Simulation summary

With DFT-PBEsol, we obtain for a neutral S vacancy (site 4 of 5) in CdMg4S5 in Cm (30-atom cell, from the pure elements) a formation energy E_f of 3.53 eV. With r2SCAN+D4, we obtain for the neutral Li interstitial in carbon in Fd-3m (32-atom cell, from the pure elements) (remark: doubtful: it includes the strain energy of another functional's geometry) a formation energy E_f of 8.29 eV. With PET-OMat-S (machine-learned potential), we obtain for a neutral As vacancy in In3P2As in P3m1 (24-atom cell, from the pure elements) a formation energy E_f of 2.08 eV. With DFT-PBE, we obtain for a neutral Cl vacancy in CsScCl3 in P6_3/mmc (30-atom cell, from the pure elements) a formation energy E_f of 4.10 eV. With DFT-PBE, we obtain for a neutral As vacancy in In3GaP3As in R3m (32-atom cell, from the pure elements) (remark: doubtful: it includes the strain energy of another functional's geometry) a formation energy E_f of 1.83 eV. Calculations on a neutral Cr vacancy (6-fold site) in CuCrOS in Pm (32-atom cell, from the pure elements) with DFT-PBEsol yield a formation energy E_f of 1.69 eV. Calculations on a neutral In-on-P antisite defect (next to 4 In) in In2GaP3 in P3m1 (under +0.5% of biaxial strain in the (0001) plane ({111} on the underlying cubic axes), 24-atom cell, from the pure elements) with DFT-PBE (remark: doubtful: it includes the strain energy of another functional's geometry) yield a formation energy E_f of 2.56 eV. With DFT-PBEsol, we obtain for a neutral Au vacancy in Cs4Au6S5 in P31m (30-atom cell, from the pure elements) a formation energy E_f of 1.18 eV.